r²SCAN predicts that spinel HgCr2O4 has a density of 7.47 g/cm³, an energy above competing phases of 46 meV/atom and a cohesive energy of 4.52 eV/atom. Experimentally, it has a density of 7540 kg/m³ (cubic F).
r²SCAN gives TaW4 [I4/m] a density of 18.73 g/cm³, an energy above competing phases of 3 meV/atom, a cohesive energy of 8.05 eV/atom and a states at Fermi level of 0.35 per eV per atom.
r²SCAN gives Co2FeAl [Fm-3m, no. 225] a density of 7.36 g/cm³, an energy above competing phases of -8 meV/atom, a cohesive energy of 4.82 eV/atom and a states at Fermi level of 0.23 per eV per atom.
r²SCAN predicts that RuSb4 [C2/m, no. 12] has a density of 7.35 g/cm³, an energy above competing phases of 57 meV/atom, a cohesive energy of 3.41 eV/atom and a states at Fermi level of 0.07 per eV per atom.
GGA-PBEsol gives Ni2Zn2Ge [P-3m1, no. 164] a density of 8.00 g/cm³, an energy above competing phases of 29 meV/atom and a states at Fermi level of 0.43 per eV per atom.
r²SCAN predicts that CuAuTe3 [C2/c] has a density of 7.46 g/cm³, an energy above competing phases of 142 meV/atom, a cohesive energy of 2.77 eV/atom and a states at Fermi level of 0.43 per eV per atom.
GGA-PBEsol predicts that BaZn2O3 [Immm] has a density of 6.69 g/cm³ and an energy above competing phases of 21 meV/atom.
r2SCAN+rVV10 predicts that Cu2HgSiTe2Se2 [C2] has a density of 6.43 g/cm³, an energy above competing phases of 31 meV/atom and a cohesive energy of 3.24 eV/atom.